Calculated properties

compound  space group  method  net spin moment [μ_B/atom]
Br7Li3Pd2  P-1  r2SCAN+rVV10  0.00
H4SnZr2  I4/mcm  r2SCAN  0.00
beta-GaO(OH)  Pmn21  r2SCAN  0.00
KTlCl2  I4/mmm  r2SCAN+rVV10  0.00
Ag5Cu3S4  R-3m  r2SCAN  0.00
BaRe2P2  I4/mmm  PBEsol  0.00
F3NaTeTh  P3m1  r2SCAN  0.00
Y2SbS  R-3m  r2SCAN  0.00
Li2Pd  I4/mmm  r2SCAN  0.00
La3ScO  Pm-3m  r2SCAN  0.00
Cd3O10Se3  P2_1  r2SCAN  0.00
Lu5SbTe4  R-3m  r2SCAN  0.00
CsLiH2  P4/mmm  r2SCAN  0.00
LiAlI4  Pmn21  r2SCAN+rVV10  0.00
Cl6HfPb  P-31c  r2SCAN+rVV10  0.00
AgBaCu  Pmma  PBE  0.00
O6Sn2Zr  Cmmm  r2SCAN  0.00
orthorhombic dichromium boride  -  PBEsol  0.00
B7W2  P321  r2SCAN  0.00
Cs2ZrF6  P-3m1  r2SCAN  0.00
PRhTh  P-6m2  r2SCAN  0.00
K2LiNbO4  I-4  r2SCAN  0.00
BeC2CaO6  C2  r2SCAN+rVV10  0.00
Ba(N3)Cl  I-4m2  r2SCAN  0.00
BaMg3Pd2  P6/mmm  PBEsol  0.00
CScY  R3m  r2SCAN  0.07
antimony pentafluoride  I4/m  r2SCAN  0.00
SeTe2Zr  P2_1/m  r2SCAN+D4  0.00
BaFFeO2  P4/mmm  r2SCAN  0.00
defect chalcopyrite HgIn2Te4  I-4  r2SCAN  0.00
Be3CoNi  I4mm  r2SCAN  0.00
H4Li3Pt  P-3m1  r2SCAN  0.00